Calculations on a freestanding (011)-oriented monoclinic ZrO2 (P21/c) thin film with a thickness of 8 cation layers (oxygen replaced with nitrogen on both faces, 1 × (3 out, 2 in) per face per 38 Å² cell) with r²SCAN+rVV10 (remark: not checked against measurements; the k-mesh can miss a band edge) yield an Eea relative to the bulk conduction-band edge (mean of both sides) of 1.69 eV.
With r²SCAN+rVV10, we obtain for an isolated slab with 6 metal-atom layers built from bulk ferroelectric Pca21 HfO2 in the (010) orientation (polar axis ∥ c, double-sided HCl adsorption at 2 per 26 Å² per face) (remark: not checked against measurements; sensitive to the arrangement of H; the k-mesh can miss a band edge) an Eea relative to the bulk conduction-band edge (mean of both sides) of 3.75 eV.